Q: What does PBEsol give for the band of the antisymmetric N-H stretch of NH2 bonded to Si (2 modes per cell) at the reacting site after the step N-H* + HfCl4 → N-HfCl3* + HCl on β-Si₃N₄(101̄0) with 4.5 NH₂/nm² and 4.5 NH/nm² (1.3 nm² surface cell) (remark: not checked against measurements; the product may have lower forms; rough, from few k-points)?
A: The per-cell infrared absorption intensity summed over x and y in the surface plane is 76 km/mol.

Task: estimate the rev-vdW-DF2 result for the band of the antisymmetric Sn-H stretch of SnH2 bonded to Ge (one mode per cell) at the reacting site after the step SnH4(g) → SnH3* + H* (at neighbouring atoms of two dimers in one row (bare Si and bare Ge)) on clean Si(001)-2×1 (2.4 nm² cell) (remark: not checked against measurements; the product may have lower forms).
Answer: per-cell infrared absorption intensity for light polarized normal to the surface 3.0 km/mol

Task: estimate the PBEsol result for the band of the bend of OH bonded to Si (mixed with the Si-O stretch of OH bonded to Si; motion of the slab's own bonds; 3 modes per cell) at the reacting site before the step O-H* + Si(nPr)(OMe)3 → O-Si(OMe)3* + C3H8 on low-cristobalite SiO₂(101) (single-silanol coverage: 4.9 nm⁻²) (1.6 nm² surface cell) (remark: not checked against measurements; rough, from few k-points).
Answer: per-cell infrared absorption intensity summed over x and y in the surface plane 320 km/mol

Task: estimate the r²SCAN+rVV10 result for the band of the antisymmetric deformation of CH3 bonded to O (2 modes per cell) at the reacting site before the step OMe* → O* + CH3* (earlier: OMe is adsorbed alone) on pristine Ru(0001) (1.0 nm² surface cell) (remark: not checked against measurements).
Answer: per-cell infrared absorption intensity for light polarized normal to the surface 0.0 km/mol

Task: estimate the r²SCAN+rVV10 result for the band of the wag of NH2 bonded to Mo and N (one mode per cell) at the reacting site after the step N2H4 → NHNH2* + H* (N2H4 dissociates at a bond to H) on O-covered Mo(110) (2×1, 0.5 ML, threefold hollows) (1.1 nm² surface cell) (remark: not checked against measurements; the product may have lower forms).
Answer: per-cell infrared absorption intensity for light polarized normal to the surface 19 km/mol

Q: What does r²SCAN+rVV10 give for the band of the rock of CH3 bonded to Al (the lower in wavenumber of 2 such; 2 modes per cell) at the reacting site before the step O-H* + O-AlMe2* → (O)2AlMe* + CH4 (earlier: AlMe3 monomer binds at O-H and loses Me as CH4) on a-InGaZnO₄ (6.9 OH/nm²) (1.2 nm² surface cell) (remark: not checked against measurements; one small patch, and a learned potential made the glass; noisy force constants)?
A: The per-cell infrared absorption intensity for light polarized normal to the surface is 7.1 km/mol.

Q: What does PBEsol give for the band of the in-plane vibration of H bonded to three Rh (the lower in wavenumber of 2 such; one mode per cell) at the reacting site before the step SiH3* → SiH2* + H* (earlier: SiH4 dissociates at its bond to H) on pristine Rh(111) (1.0 nm² surface cell) (remark: not checked against measurements; two H had left the Si atom beforehand, which the equation doesn't show)?
A: The per-cell infrared absorption intensity for light polarized normal to the surface is 0.0 km/mol.

Q: What does rev-vdW-DF2 give for the band of the scissor of PH2 bonded to Ge (one mode per cell) at the reacting site after the step PH3(g) → PH2* + H* (at the two atoms of one dimer (bare Ge and bare Ge)) on (2×1) reconstruction of clean Ge(001) (2.6 nm² surface cell) (remark: not checked against measurements; the product may have lower forms)?
A: The per-cell infrared absorption intensity for light polarized normal to the surface is 1.0 km/mol.

Q: What does PBEsol give for the band of the symmetric N-H stretch of NH2 bonded to two Hf (2 modes per cell) at the reacting site before the step N-H* + MoO2Cl2 → N-MoO2Cl* + HCl on amine-functionalized monoclinic HfO₂(001) (3.8 bridging NH₂ per nm², 3.8 bridging OH per nm²) (1.1 nm² surface cell) (remark: not checked against measurements)?
A: The per-cell infrared absorption intensity for light polarized normal to the surface is 3.4 km/mol.

Task: estimate the PBEsol result for the band of the bend of NH bonded to Ga and Si (the lower in wavenumber of 2 such; one mode per cell) at the reacting site after the step N-H* + SiMe3(NMe2) → N-SiMe3* + HNMe2 on GaN(101̄0) with 1 ML NH₂ atop surface Ga and 1 ML H atop surface N (one per site) (1.0 nm² surface cell) (remark: not checked against measurements; another conformer than in r2SCAN+rVV10; the product may have lower forms; rough, from few k-points).
Answer: per-cell infrared absorption intensity summed over x and y in the surface plane 46 km/mol

Q: What does r²SCAN+rVV10 give for the band of the bend of CH bonded to two C and Pt (mixed with the C-C stretch of CH bonded to two C and Pt; the 3rd highest in wavenumber of 6 such; one mode per cell) at the reacting site after the step Pt(MeCp)Me3 → C9H15Pt* + H* (Pt(MeCp)Me3 dissociates at a C-H bond of the ring's methyl) on Ir(111) covered by a quarter monolayer of fcc-hollow O in a (2×2) structure (1.0 nm² surface cell) (remark: not checked against measurements; the product may have lower forms)?
A: The per-cell infrared absorption intensity for light polarized normal to the surface is 0.8 km/mol.